* La3RhAu [Cmcm]: r2SCAN meta-GGA density of states within about 0.2 eV of the Fermi level 0.846 states/eV per atom
* tetragonal Sr<sub>2</sub>TcO<sub>4</sub>(001) slab [I4/mmm], d<sub>slab</sub> = 19.2 Å: DFT (PBEsol) density of states within about 0.2 eV of the Fermi level 0.327 states/eV per atom
* Au2Al [Pnma], (001) surface, 13.3 Å film: r2SCAN meta-GGA density of states within about 0.2 eV of the Fermi level 0.304 states/eV per atom
* Zr5VRu4 [P4/mmm], (110) surface, 9.1 Å film: N12 (remark: doubtful) density of states within about 0.2 eV of the Fermi level 0.881 states/eV per atom, spin polarisation near the Fermi level -1.00 %, largest spin moment on one atom 0.862 μB